First-principles data

Q: What does r²SCAN give for Zn3MoN4 (space group I-42m)?
A: The formation energy per atom is -0.3 eV per atom.

Q: What does revTPSS give for Ra2ZnTeO6 (space group Fm-3m) (remark: doubtful: it includes the strain energy of another functional's geometry)?
A: The formation energy per atom is -2.0 eV per atom.

Q: What does DFT-LDA give for La2Fe2Al2C (space group C2/m)?
A: The formation energy per atom is -0.3 eV per atom.

Q: What does HSE give for Ta2FeCoPd4 (space group Cmmm)?
A: The formation energy per atom is -0.4 eV per atom.